DFT results

crystal  theory  separation between the metal and substrate slabs [angstrom]
film of Tl(0001) on Sr-ended SrHfO3(010)  r2SCAN+rVV10  3.00
film of Ru(0001) on CaF2(110)  r2SCAN+rVV10  2.32
film of CuPd(110) on rutile-structured TiO2(110)  r2SCAN+rVV10  1.82
film of Rh(111) on CdF2(111)  r2SCAN+rVV10  2.14
film of Al(111) on YF3(001)  r2SCAN+rVV10  2.19
film of Ir(001) on Li3PO4(110)  r2SCAN+rVV10  2.23
film of NiAl(110) on TaN-ended Ta2N(−12−11)  r2SCAN+rVV10  2.12
film of Cr(110) on polar orthorhombic hafnia-structured ZrO2(100)  r2SCAN+rVV10  1.53
Cd(0001) on HfO2(111) (baddeleyite structure)  r2SCAN+rVV10  2.33
film of Ru(0001) on baddeleyite-structured ZrO2(−111)  r2SCAN+rVV10  1.85
film of Ru(0001) on rutile-structured TiO2(100)  r2SCAN+rVV10  1.71
Ir(111) on HfO2(111) (baddeleyite structure)  r2SCAN+rVV10  1.76
film of Cu(001) on LaOBr(001)  r2SCAN+rVV10  2.68
film of Pd(111) on MgO(110)  r2SCAN+rVV10  2.18
film of Ag(111) on PbO(001)  r2SCAN+rVV10  2.86
film of CuPd(110) on LaAlO3(11−20)  r2SCAN+rVV10  1.81